Computed values

compound  case  theory  remark  result
a-SiO2 with 2.1 OSiMe3/nm² and 2.1 OH/nm²  etch step (*O)3Si(OSi(CH3)3) + H2O(g) → (*O)2Si(OH)(OSi(CH3)3) + *OH (H2O breaking the Si-O back bond), at the Si that starts bonded to O at 1.59, O at 1.61, O at 1.65 and O at 1.65 Å, whose 1.65 Å bond breaks, 1.45 nm² cell  HSE06-D3(BJ)//r²SCAN+rVV10  one patch of a glass that a learned potential made; one site of one small amorphous model  computed gap of the thin slab with its surface states (before the step) 6.50 eV; highest occupied level of the slab (before the step, relative to vacuum) -7.68 eV; lowest unoccupied level of the slab (before the step, relative to vacuum) -1.18 eV; computed gap of the thin slab with its surface states (at the transition state) 6.41 eV; computed gap of the thin slab with its surface states (with the products adsorbed) 6.45 eV
(001)-oriented fluorinated monoclinic HfO2 with 7.6 bridging F per nm², then modified by 0.9 exchanges per nm² of O for 2 F  recoil ejection of HfF from the surface, kick along the outward normal to the group HfF as a whole, which has 3 Hf-O and 3 Hf-F bonds to the surface and whose Hf lies 1.70 Å below the highest atom, 1.06 nm² cell at 0 K, one trajectory after a recoil of 16.03 eV, the departing fragment being the kicked atoms with any ligands that hung on them, less any that have broken away  r²SCAN molecular dynamics  may be off, as the trajectory didn't conserve energy well  greatest force pulling the departing fragment back 6.11 eV/Å; rise of the departing fragment at the greatest force 1.79 Å